DFT results

| formula | space group | functional | result |
|---|---|---|---|
| ZrAu | P4/nmm | r²SCAN | reflectance dip wavelength 700 nm; dip reflectance 48 % |
| Ba5InGa5 | P-6m2 | r²SCAN | elastic modulus c11 49.0 GPa; elastic modulus c12 8.8 GPa; elastic modulus c13 18.7 GPa; elastic modulus c33 55.7 GPa; elastic modulus c44 17.0 GPa |
| Tl3AmSe3 | P2_1/m | r²SCAN+rVV10 | nearest-neighbour Am–Se distance 2.89 angstrom; nearest-neighbour Tl–Se distance 3.01 angstrom |
| Li2NpSe3 | Cmmm | r²SCAN | average partial charge on lithium by Bader partitioning 0.90 e; average partial charge on neptunium by Bader partitioning 1.93 e; average partial charge on selenium by Bader partitioning -1.24 e |
| NiPtSb4 | P2/m | r²SCAN | elastic modulus c11 145 GPa; elastic modulus c12 92.4 GPa; elastic modulus c13 66.3 GPa; elastic modulus c22 154 GPa; elastic modulus c23 47.3 GPa; elastic modulus c33 217 GPa |
| Ca6NiSb2 | P-62m | r²SCAN+rVV10 | mean atomic volume 29.4 A^3/atom |
| EuMn(CO3)2 | R-3 | r²SCAN+U | average electron effective mass 1.70 m_e |
| La4SnTe3 | I4/mmm | r²SCAN+rVV10 | CIELAB lightness L* 63; color coordinate a* 0.00; color parameter b* 7; colour coordinate C* (CIELAB) 7 |
| C14H10N2O4S | P-1 | r²SCAN+rVV10 | calculated direct band gap 2.32 eV |
| C10H4O2S4 | P-1 | r²SCAN+rVV10 | E_above_hull 259 meV per atom; cohesive energy 5.28 eV atom⁻¹; crystallographic density Dx 1.88 g/cm^3 |
| Fe2SeS | P4mm | r²SCAN+rVV10 | electron effective mass in the ab plane 1.7 m_e; me* along c 2.2 m_e |
| Ag2HgGeSe2S2 | C2 | r²SCAN + SOC | spin splitting ΔEVB 22 meV; k-linear spin-splitting coefficient of the valence band 0.90 eV Å; conduction-band spin splitting 0.00 meV; conduction-band spin-splitting constant α 0.27 eV Å |
| Rb3Li2VF8 | P-3m1 | r²SCAN+U | μ_V 1.54 μ_B |
| C13H10N4S | C2/c | HSE | calculated electronic band gap 2.25 eV |
| NaBa2PuO6 | Fm-3m | HSE | calculated electronic band gap 3.48 eV |
| YZr4Ru5 | P4/mmm | r²SCAN | average atomic basin volume of yttrium from Bader analysis 14.3 Å^3; average atomic basin volume of zirconium from Bader analysis 13.0 Å^3; average atomic basin volume of ruthenium from Bader analysis 22.3 Å^3 |
| potassium hexafluororuthenate(V) | R-3m | HSE | calculated direct band gap 3.90 eV |
| SrCuAgSi2 | I-4m2 | r²SCAN | imaginary dielectric function ε2 (interband only) at 0.5 eV 18; imaginary dielectric function ε2 (interband only) at 0.75 eV 20; imaginary dielectric function ε2 (interband only) at 1 eV 14; imaginary dielectric function ε2 (interband only) at 1.25 eV 11; imaginary dielectric function ε2 (interband only) at 1.5 eV 9.6; imaginary dielectric function ε2 (interband only) at 2 eV 7.6 |
| Sc6PtAs2Se3 | C2/m | r²SCAN | Sc 3d PDOS at EF (states/eV/Sc atom) 0.82; Pt 5d PDOS at EF (states/eV/Pt atom) 0.10; As 4s PDOS at EF (states/eV/As atom) 0.003; As 4p PDOS at EF (states/eV/As atom) 0.058; Se 4p PDOS at EF (states/eV/Se atom) 0.072 |
| Ta2CoAs | Amm2 | r²SCAN | EFG Vzz (Co) 6.76 ×10²¹ V/m²; ηQ(Co) 0.69; absolute value of eQV_zz/h at the cobalt nucleus 68.7 MHz; highest pure quadrupole resonance frequency of cobalt 14.0 MHz; EFG Vzz (As) 4.45 ×10²¹ V/m²; ηQ(As) 0.66 |
| LaIrPtAl5 | Imm2 | r²SCAN | elastic modulus c44 47.8 GPa; elastic modulus c55 53.4 GPa; elastic modulus c66 74.2 GPa |
| Cs2Tm2HfTe6 | C2/m | r²SCAN+rVV10 | electron DOS mass mde 0.99 m_e; conduction band effective density of states Nc at 300 K 2.5e+19 cm⁻³; energy of the next conduction band above the lowest one 0.25 eV; effective mass of a hole (m*h) 0.45 m_e; valence band DOS mass 1.2 m_e; 300 K effective density of valence-band states NV 3.4e+19 cm⁻³ |
| Fe2PdPt8 | C2/m | r²SCAN | unsigned on-site spin magnetic moment (Fe, w/ SOC) 3.46 μ_B; unsigned on-site spin magnetic moment (Pd, w/ SOC) 0.22 μ_B; unsigned on-site spin magnetic moment (Pt, w/ SOC) 0.30 μ_B; net spin magnetic moment including spin–orbit interaction 9.29 μB per formula unit |
| PdRhGeO6 | P4_2nm | r²SCAN | μ_Rh 0.44 μ_B |